| Compound | Symmetry | System | Method | Remark | Formation energy [eV/atom] |
|---|---|---|---|---|---|
| ordered WSe1.5Te0.5 | P3m1 | - | rev-vdW-DF2 | - | -0.40 |
| Ti2MoSi2 | P4/mbm | - | PET-OMat-S (machine-learned potential) | - | -0.73 |
| Cu2 Se3 Si1 | Cc | - | PET-OMat-S (machine-learned potential) | - | -0.28 |
| Al3 In4 Sb7 | R3m | ordered, space group R3m, 29% unlike pairs | DFT (r2SCAN) | - | -0.23 |
| Ge1 Rh2 Si1 Sr1 | I4mm | - | SCAN | doubtful: it includes the strain energy of another functional's geometry | -0.96 |
| As1 Bi3 Te6 | R3m | - | rev-vdW-DF2 | - | -0.16 |
| Ga1 P2 Zr6 | P-62m | - | r2SCAN+SOC | - | -0.96 |
| ordered Zn0.25Mg0.75S | P-43m | - | DFT (r2SCAN) | - | -1.36 |
| Pd1 Ru1 Ti6 | Pm-3 | - | DFT-LDA | - | -0.34 |
| As1 Ga1 O3 | R3m | - | hybrid DFT (HSE06) | - | -1.49 |
| S2 Se4 Sn2 Ti1 | P-3m1 | - | optPBE-vdW | - | -0.65 |
| Hf2Co2Zn | Immm | - | SevenNet-l3i5 (machine-learned potential) | - | -0.43 |
| Ti2FeNi9 | P4/mmm | - | hybrid DFT (HSE06) | - | -0.33 |
| PtTl2F6 | P-3m1 | - | DFT (PBEsol) | - | -1.64 |
| Co2 Ga4 Ir1 Pd1 | R-3m | - | DFT-LDA | doubtful: it includes the strain energy of another functional's geometry | -0.37 |
| Ir1 Rh5 Ta1 W1 | Amm2 | - | RPA@r2SCAN | - | -0.49 |